Simulation summary

SiO adsorbed on the Al-terminated (110) surface of γ-TiAl
functional: rev-vdW-DF2
remark: some starts fell apart, so it may be short-lived
zero-point energy change on adsorption: 0.03 eV
net Bader charge on the adsorbate: -2.15 e
work function change on adsorption (one adsorbate per 1.37 nm²): 0.07 eV
highest harmonic wavenumber of the adsorbate: 413 cm-1